(NH)_S in free-standing monolayer 2H-WS2 was studied in rev-vdW-DF2, where its charge state with the lowest formation energy at midgap E_F equals 0.00 e.